Computed values

1. a-SiO<sub>2</sub> with a surface OH coverage of 4.1 per nm², reaction O-H* + Ru(EtCp)2 → O-Ru(EtCp)* + EtCpH (Ru(EtCp)2 = bis(ethylcyclopentadienyl)ruthenium) at a full inhibitor layer of (tert-butyl)(dimethylamino)dimethylsilane (bound by SiMe2(tBu)(NMe2) + H* → SiC6H15* + C2H7N; 2.1 per nm²), less one molecule per cell,, 1.45 nm² cell: optB88-vdW//r2SCAN+rVV10 (remark: not checked against measurements; one patch of a glass that a learned potential made; the slab has a lower form) reaction energy (from the separated reactants to the adsorbed products) 0.64 eV, reaction energy (from the separated reactants to the separated products) 1.83 eV
2. bare Ru(0001), bis(cyclopentadienyl)dimethylhafnium adsorbed on a full inhibitor layer of butanethiol (bound by BuSH → C4H9S* + ½ H2; 5.7 per nm²), 1.57 nm² cell: r2SCAN+rVV10 (remark: not checked against measurements) molecular adsorption energy (negative if bound) -0.56 eV
3. amorphous MoO<sub>3</sub> with 4.1 OH/nm² (model of the native oxide on Mo), reaction RuCp2 → C10H9Ru* + H* (by C-H scission, and then H2O leaves to the gas, taking the surface's OH with it; RuCp2 = bis(cyclopentadienyl)ruthenium), 1.46 nm² cell, gas at 10 Pa: transition-state theory on optB88-vdW//r2SCAN+rVV10 (remark: r2SCAN+rVV10 missed its lab check on sticking probabilities; a lower path may exist; a spin crossing wasn't calculated; a structure isn't fully relaxed; an electron probably moves on adsorption; an upper limit; from a constrained structure, not a true saddle; its electronic state is in doubt; one patch of a glass that a learned potential made; the adsorbed molecule is an ion; the path was followed in a higher electronic state; with estimated vibrations) log10 of the net rate per site in s⁻¹, ignoring competing reactions (150 °C) -5.6, log10 of the net rate per site in s⁻¹, ignoring competing reactions (250 °C) -3.6, log10 of the net rate per site in s⁻¹, ignoring competing reactions (350 °C) -2.9, log10 of the net rate per site in s⁻¹, ignoring competing reactions (450 °C) -2.5
4. model Ru native oxide: disordered RuO<sub>2</sub> overlayer on Ru(0001), 3.8 OH per nm², reaction MoCl5 → MoCl4* + Cl* at a full inhibitor layer of butanethiol (bound by BuSH + OH* → C4H9S* + H2O; 3.8 per nm²), less one molecule per cell,, 1.57 nm² cell, gas at 10 Pa: transition-state theory on rev-vdW-DF2//r2SCAN+rVV10 (remark: not checked against measurements; from a constrained structure, not a true saddle; its electronic state is in doubt; one patch of a glass that a learned potential made; the adsorbed precursor is ionized, so this holds only at about one per cell; the product can fall back, so it assumes a further step that takes 1 s; the reference layer relaxed to a lower form; the top may be a constrained point on the way into the layer; with estimated vibrations) log10 of the net rate per site in s⁻¹, ignoring competing reactions (250 °C) -5.1, log10 of the net rate per site in s⁻¹, ignoring competing reactions (400 °C) -7.2, log10 of the net rate per site in s⁻¹, ignoring competing reactions (550 °C) -8.6
5. hydroxylated m-ZrO<sub>2</sub>(-111) with 4.5 bridging OH/nm², reaction [C2H5O]* + MoCl5 → Cl* + [C2H5O]MoCl4 at a full inhibitor layer of ethanol (bound by EtOH + OH* → C2H5O* + H2O; 4.5 per nm²), less one molecule per cell,, 1.33 nm² cell, gas at 10 Pa: transition-state theory on optB88-vdW//r2SCAN+rVV10 (remark: not checked against measurements; no saddle was found; the products lie above the transition state; with estimated vibrations) log10 of the reaction probability per collision (400 °C) 0.0
6. pristine amorphous Al<sub>2</sub>O<sub>3</sub>, reaction [C6H6N]* + HfCl4 → Cl* + [C6H6N]HfCl3 at a full inhibitor layer of aniline (bound by aniline → C6H6N* + H*; 2.7 per nm²), 1.11 nm² cell, gas at 10 Pa: transition-state theory on optB88-vdW//r2SCAN+rVV10 (remark: not checked against measurements; from a constrained structure, not a true saddle; one patch of a glass that a learned potential made; the products lie above the transition state; with estimated vibrations) Arrhenius activation energy of the reaction from the adsorbed state (250 °C) 0.72 eV, log10 of the rate constant of the reaction from the adsorbed state in s⁻¹ (250 °C) 6.2, log10 of the reaction probability per collision (250 °C) -2.5
7. 0.50 ML O/W(110) in the (2×1) phase (3-fold hollow sites), reaction Hf(NMe2)4 → Hf(NMe2)3* + NMe2* (Hf(NMe2)4 = tetrakis(dimethylamido)hafnium) at a full inhibitor layer of aniline (bound by aniline → C6H6N* + ½ H2; 3.5 per nm²), 1.70 nm² cell, gas at 10 Pa: transition-state theory on r2SCAN+rVV10 (remark: not checked against measurements; from a constrained structure, not a true saddle; the inhibitors move aside, over an unknown barrier; the product can fall back, so it assumes a further step that takes 1 s; with estimated vibrations) log10 of the net rate per site in s⁻¹, ignoring competing reactions (150 °C) -27.8, log10 of the net rate per site in s⁻¹, ignoring competing reactions (250 °C) -25.7, log10 of the net rate per site in s⁻¹, ignoring competing reactions (350 °C) -24.8
8. unpassivated (010)-oriented NiSi (Pnma axes, with b the smallest lattice constant), reaction MoCl5 → MoCl4* + Cl* at a full inhibitor layer of butanethiol (bound by BuSH → C4H9S* + H*; 4.4 per nm²), less one molecule per cell,, 1.13 nm² cell: r2SCAN+rVV10 (remark: not checked against measurements; the reference layer relaxed to a lower form; the slab has a lower form) reaction energy (from the separated reactants to the adsorbed products) -2.00 eV